w-AlN:La with La at 16.7% of cation sites, (0001)-oriented film at -1% biaxial strain, single Al40La8N48 special quasirandom structure
functional: r2SCAN+rVV10
mass density: 4.239 g/cm3
effective polar phonon frequency perpendicular to c: 531 cm-1
effective frequency of polar phonons polarised along c: 486 cm-1

wurtzite GaN alloyed with Mg and Ti at 8.33% and 8.33% of the cation sites, respectively, (0001)-oriented film at 0% biaxial strain, single Ga40Mg4Ti4N48 special quasirandom structure, monodomain
functional: r2SCAN+rVV10
remark: this method missed its lab check
out-of-plane d33,f of a substrate-clamped film: 2.91 pm/V

otherwise H-terminated Si(001)-(2×1), reaction SiH2I2(g) → SiH2I* + I* (dissociative adsorption) at the two atoms of one dimer (bare Si and bare Si), periodic surface cell, 2.36 nm²
functional: r2SCAN+rVV10
remark: this method missed its lab check on barriers; no saddle was found; the barrier from the intact adsorbed state is unknown
forward barrier from the beginning of the reaction path: 0.00 eV

cubic W (Im-3m), Nb_W at the unstable stacking fault along the 1/2[11-1] slip path on (112)
functional: r²SCAN
net atomic charge of Nb from Bader analysis, site nearest the fault plane: 0.79 e
d_min(Nb–X) at the site nearest the fault plane, X = any neighboring atom: 2.746 Å
Bader charge of Nb far from the fault: 0.84 e
shortest bond length of Nb in the bulk-like region away from the fault: 2.76 Å
relaxation volume Ω_rel in the bulk-like region distant from the fault: 1.7 Å^3

amorphous-phase Ta2O5, reaction Ta-O + H2 → Ta-H + H-O of one molecule with one Ta-O bond, at one Ta–O–Ta bridge of 105° chosen for a low-energy transition state and product, scissile bond 1.98 Å, 5 O around the attacked Ta, 2 Ta around the leaving O
functional: PBE0-D3(BJ) on r2SCAN+rVV10 geometries
remark: the same calculation in r2SCAN+rVV10 missed its lab check on reaction energies; a learned potential made the glass; other bonds change too; the search is unsure in glasses with a metal; reducing the cations instead may be far more favourable; the attacked bond doesn't fully break
reaction energy relative to the gas-phase molecule and the pristine glass (negative = exothermic): 0.10 eV

hydroxylated m-ZrO2(-111) slab carrying 4.5 bridging OH per nm², reaction O-H* + HfI4 → O-HfI3* + HI, 1.33 nm² supercell, gas pressure 10 Pa
functional: transition-state theory on rev-vdW-DF2//r2SCAN+rVV10
remark: this method missed its lab check on sticking probabilities; a lower path may exist; other bonds change too
log10 of the rate constant of the reverse reaction in s⁻¹ at 250 °C: 11.0
base-10 logarithm of the reactive sticking coefficient, 250 °C: 0.0

amorphous WO3 with 4.1 OH per nm² (a model of tungsten's native oxide), reaction OH* + H2 → H* + H2O, 1.46 nm² cell
functional: ωB97M-V//r2SCAN+rVV10
remark: not checked against measurements; one patch of a glass that a learned potential made
net reaction energy with reactants and products at infinite separation: 1.02 eV

perovskite BaTiO3 with 4 Ca for Ba in 8 formula units, one quasi-random cell, stress-free, space group Pmm2, pseudocubic axes a ≤ b ≤ c
functional: r2SCAN+rVV10
remark: not checked against measurements
unit-cell edge length a: 3.866 Å
b lattice parameter: 3.882 Å
lattice parameter c: 4.063 Å
formula-unit volume: 60.98 Å^3

NiAl(110) (clean surface), C atom (in CO; bonded to O, and to Ni of the surface) of reacted CO2 (split into O (on Al and Ni) and CO (on Ni)), adsorbate coverage of 1.08 per nm²
functional: r2SCAN+rVV10
remark: other products may be lower
C-O bond distance: 1.15 Å
d(C–Ni_surf): 1.76 Å
height above the topmost non-hydrogen atom of the adsorbate-free surface: 1.7 Å

individual Mo ad-atom on Mo(110) whose topmost layer has one in four atoms replaced by In
functional: transition-state theory on r2SCAN+rVV10
remark: not checked against measurements; the added element's arrangement is assumed; the prefactor is assumed, and may be tenfold off
surface exchange rate per path for the adatom at 25 °C: 2e-25 s⁻¹
surface exchange rate per path for the adatom at 100 °C: 8.2e-18 s⁻¹
surface exchange rate per path for the adatom at 250 °C: 3.9e-09 s⁻¹
surface exchange rate per path for the adatom at 400 °C: 0.00026 s⁻¹

wurtzite GaN, Pt substituting for Ga (Pt_Ga), charge 0, spin 3/2, about C3v symmetry, nucleus: Pt with 4 N at 2.09 to 2.10 Å, part of the defect and with the most spin
functional: r2SCAN on HSE06 geometries
remark: transition-metal guests' couplings missed their lab check; the orbital term is left out, and may be large; in a test radical the isotropic part was over 25% off the all-electron value
b(¹⁹⁵Pt) (A∥ = a_iso + 2b): 2.32 MHz

NH adlayer on the Si-terminated IrSi(011) surface (axes b < a < c), cell cross-section 1.57 nm^2
functional: rev-vdW-DF2
remark: lies above a mixture of thinner and denser layers in rev-vdW-DF2
surface work function at 2.5 adsorbates/nm²: 4.81 eV
average net Bader charge on each adsorbate at 2.5 nm^-2: -1.04 e
surface work function at 5.1 adsorbates/nm²: 4.62 eV
average net Bader charge on each adsorbate at 5.1 nm^-2: -1.06 e
surface work function at 7.6 adsorbates/nm²: 4.59 eV
average net Bader charge on each adsorbate at 7.6 nm^-2: -1.08 e

amorphous 4:1:1 indium-gallium-zinc oxide, O atom (bonded to 1 In, 1 Ga and 2 Zn; 2.91 Å from the defect) at interstitial H (charge -1; as H on metal; nearest metals In at 1.8 Å, In at 1.9 Å, Zn at 3.1 Å, In at 3.3 Å and Ga at 3.3 Å)
functional: r²SCAN
remark: such values missed their lab check; a learned potential made the glass; usually not the lowest form at this charge
¹⁷O quadrupole coupling constant (C_Q): 2.70 MHz
electric field gradient asymmetry parameter: 0.76

the gas-phase dissociative electron attachment e⁻ + InCl2(SMe) → InCl(SMe) + Cl⁻
functional: r2SCAN-D4//ωB97X-D3(BJ)
remark: not checked against measurements
thermochemical threshold Eth(0 K): 0.14 eV

low-density amorphous InGaZnO4 (5.24 g/cm³), O atom (bonded to 2 Ga and 1 Zn; 3.58 Å from the defect) at an O vacancy holding one H (charge +1; as H on metal; the missing O was bonded to 1 In and 2 Zn; nearest metals Zn at 1.8 Å, In at 2.2 Å, Zn at 2.9 Å, Ga at 3.1 Å and Ga at 3.2 Å)
functional: LAK on r2SCAN geometries
remark: such values missed their lab check; a learned potential made the glass
¹⁷O quadrupole coupling constant (C_Q): 5.03 MHz

clean Ru(0001) surface, reaction Ru(EtCp)2 → C14H17Ru* + H* (by C-H scission; Ru(EtCp)2 = bis(ethylcyclopentadienyl)ruthenium) at a full inhibitor layer of butylphosphonic acid (bound by BuPO3H2 → PC4H10O3* + ½ H2; 5.7 per nm²), less one molecule per cell,, simulation cell cross-section 1.57 nm²
functional: r2SCAN+rVV10
remark: the reference layer relaxed to a lower form
interatomic distance between the reacting carbon and hydrogen atoms at the transition state: 1.73 Å
interatomic distance between the reacting hydrogen and ruthenium atoms at the transition state: 2.06 Å
interatomic distance between the reacting carbon and ruthenium atoms at the transition state: 2.37 Å

SiCl4 adsorption on OH- and H-covered Ge(100)-2×1, one OH and one H per dimer, all OH on the same side of the row, coverage 0.78 per nm², reacted: split into SiOHCl3 (with OH from the surface, unbound) and Cl (on Ge), 1 Si-Cl bond opened
functional: rev-vdW-DF2//r2SCAN+rVV10
remark: not checked against measurements; other products may be lower
reactive adsorption energy relative to the gas-phase molecule (negative = exothermic): -1.44 eV

SiO2(101) (α-cristobalite, single SiOH: 4.9 nm⁻²), N atom (in a molecule with no bond to the surface; bonded to 2 C and Hf; one of 4 alike) of intact adsorbed Hf(NEtMe)4, adsorbate coverage of 0.61 per nm²
functional: HSE06 ΔSCF on r2SCAN+rVV10 geometries
remark: not checked against measurements; at best metastable, as a reacted form is lower
ΔBE(N 1s) relative to N bonded to 2 C and 1 Hf in Hf(NEtMe)4(g): 0.22 eV

amorphous 2:2:1 indium-gallium-zinc oxide, 10 non-hydroxyl O atoms (those within 4 Å of the defect) at interstitial H (charge +1; as a hydroxyl; nearest metals Ga at 2.3 Å, Ga at 2.5 Å, Ga at 2.5 Å, In at 2.6 Å and Zn at 3.0 Å)
functional: r²SCAN
remark: not checked against measurements; a learned potential made the glass; without the cell's charged background, about 0.2 eV higher per unit of positive charge
mean O 1s binding energy shift in the initial-state approximation, relative to the same atoms without the defect: 0.24 eV

one V atom on suspended single-layer 1H-NbS2 with two vertically aligned S vacancies, one per face
functional: RPBE on rev-vdW-DF2 geometries
remark: the same calculation in r2SCAN+rVV10 missed its lab check; a lower state that displaces an atom of the sheet isn't counted; a site away from the opening is lower
E_sheet + E_free atom − E_sheet+atom at the most stable site: 4.58 eV
energy at the most stable site relative to an adatom on the pristine sheet: 0.49 eV

gaseous SnMe(CF3)⁻, doublet, anion of: methyl(trifluoromethyl)tin
functional: ωB97X-D3(BJ)
shortest centre–ligand Sn–C bond distance: 2.225 Å
largest Sn–C separation between centre and ligand: 2.299 Å
C–Sn–C interatomic angle: 89 °

zero-bias MIM junction of FE Hf0.5Zr0.5O2(111) (Pca2_1) with Ru(0001) on both sides, 6 cation planes thick, ordered alloy, hcp Ru strained to fit the film, abrupt single-domain model, polarization counted from cubic fluorite, with 1/2 N added for each outermost cation at its top interface, polarized away from the top interface, planes counted from the interface that the polarization points away from
functional: r2SCAN+rVV10
remark: not checked against measurements
layer-projected DOS at the Fermi energy, cation layer 1: 0.032 per eV per cation
layer-projected DOS at the Fermi energy, cation layer 2: 0.0016 per eV per cation
layer-projected DOS at the Fermi energy, cation layer 3: 0.00011 per eV per cation
layer-projected DOS at the Fermi energy, cation layer 4: 0.00029 per eV per cation
layer-projected DOS at the Fermi energy, cation layer 5: 0.0053 per eV per cation
layer-projected DOS at the Fermi energy, cation layer 6: 0.11 per eV per cation

amorphous In-Ga oxide (In:Ga = 1:1), In atom (neighbours O at 2.07, 2.08, 2.13, 2.17 and 2.31 Å; nearest metal Ga at 3.01 Å; 2.65 Å from the defect) at interstitial H (charge 0; as a hydroxyl; nearest metals Ga at 2.4 Å, Ga at 2.6 Å, In at 2.7 Å, In at 2.8 Å and Ga at 2.8 Å)
functional: LAK on r2SCAN geometries
remark: not checked against measurements; a learned potential made the glass; the isotropic part lacks core polarization; this form is never the stable one in HSE06
¹¹⁵In isotropic hyperfine coupling constant: 315 MHz
¹¹⁵In A-tensor principal value (smallest by absolute value): 287 MHz
intermediate-magnitude principal value of the ¹¹⁵In hyperfine tensor: 292 MHz
principal ¹¹⁵In hyperfine coupling constant of greatest magnitude: 366 MHz

Al2O3, recoiling Al atom, corundum structure, bonded to 6 O, 190-atom cell at 0 K, kicked about 3° off [10-10], 37° from pointing at a bonded neighbour, on a line that passes 0.6 Å from the Al atom 2.7 Å ahead, one trajectory after a recoil of 88.7 eV
functional: RPBE on r2SCAN geometries
remark: not checked against measurements
stored energy of the relaxed damage: 7.86 eV